Computed values

[r²SCAN] NaSrLaZn3O6 (space group P212121): calculated VBM–CBM gap = 2.59 eV
[HSE06] CaPb2TeO6 (space group R3): calculated VBM–CBM gap = 3.90 eV
[HSE06] tin(II) tungstate (space group P-1): calculated VBM–CBM gap = 3.33 eV [lab value: SnWO4 (β, P213): band gap = 2.7 eV (approximate)]
[HSE06] trigonal Bi2Ge2Te5 (remark: without spin-orbit coupling): calculated VBM–CBM gap = 0.91 eV
[r2SCAN+rVV10] tungsten tetrachloride oxide (space group I4): calculated VBM–CBM gap = 2.12 eV
[DD-r2SCANH with spin-orbit coupling] NbO2I (space group Ama2): calculated VBM–CBM gap = 1.88 eV
[HSE06] low-temperature 2H-barium manganese trioxide: calculated VBM–CBM gap = 4.03 eV
[r2SCAN+U] WTi2O7 (space group C2/m): calculated VBM–CBM gap = 1.41 eV
[HSE06] Si13As9 (space group P2/m): calculated VBM–CBM gap = 1.58 eV
[r²SCAN] RbSc2F7 (space group Cmmm): calculated VBM–CBM gap = 6.48 eV
[HSE06] ordered Hf0.5Ti0.5O2 (space group Pbcn): calculated VBM–CBM gap = 4.02 eV [lab value: Hf0.5Ti0.5O2 (orthorhombic, Pbcn): optical gap = 3.42 eV (film, annealed, indirect allowed transition, XPS Hf:Ti 0.38:0.62, optical absorption)]
[HSE06] VNbTe2Cl6O2F8 (space group Cm): calculated VBM–CBM gap = 4.01 eV